Crystal & Symmetry & Case & Theory & Remark & Result & measured \\
\hline
lead silicide (Pb$_{3}$Si$_{5}$) & R3m, No. 160 & - & LDA & - & formation energy 0.34 eV/atom & - \\
yttrium lutetium aluminum sulfide (Y$_{2}$LuAlS$_{6}$) & R3, No. 146 & - & GGA-PBEsol & - & bulk modulus 78 GPa & - \\
SrNi$_{2}$B$_{2}$N & I4/mmm, No. 139 & on the lattice of SrRh2B2N & PBEsol+DMFT & - & largest lasting moment of a d shell in the paramagnet 0.069 μB; largest instantaneous moment of a d shell 1.022 μB; mass enhancement of the quasiparticles 1.217 & - \\
FePb2 & Fmmm & - & optB86b-vdW+SOC & - & magnetic moment 0.00 μB/atom & - \\
intermetallic Co$_{4}$CuAgAl$_{2}$ & Cmmm, No. 65 & +3% biaxial strain in the (001) plane & PET-OMat-S (machine-learned potential) & without LO-TO splitting & highest zone-center phonon 339 cm-1 & - \\
ordered Mg$_{0.25}$Cd$_{0.25}$Zn$_{0.5}$Te & P$\bar{4}$2m, No. 111 & - & GGA-PBEsol & - & lowest optical phonon at the zone centre (negative if imaginary) 41.73 cm⁻¹ & - \\
calcium tungsten oxide (CaWO$_{4}$) & P2/c, No. 13 & +1.6% biaxial strain in the (100) plane & r²SCAN & - & lattice constant a 5.098 Å; lattice constant b 5.806 Å; lattice constant c 5.272 Å; density 6.143 g/cm³; mean distance to the nearest neighbour 1.909 Å; shortest distance from O to its first shell of neighbours 1.779 Å & unstrained CaWO4 (tetragonal, I41/a): density 6.12 g/cm³ (293 K, X-ray density) \\
half-Heusler LiZnAs & F-43m & - & r²SCAN & - & lattice constant a 5.906 Å; density 4.748 g/cm³; mean distance to the nearest neighbour 2.557 Å; shortest distance from Li to its first shell of neighbours 2.557 Å; longest distance from Li to its first shell of neighbours 2.557 Å & a = 5.924 Å (fluorite), density 4.58 g/cm³ (zincblende) \\